Simulation summary

crystal	case	functional	⟨r(W–O_oxo)⟩ [Å]	mean W–O(hydroxo) distance [Å]	mean number of solute–H···OH₂ hydrogen bonds to the outer waters	average number of hydrogen bonds accepted from outer-sphere water molecules
[WO(OH)5]2- (solvent: water)	octahedral, doublet	B3LYP-D4/C-PCM with 12 explicit outer waters	1.764	2.063	4	9.7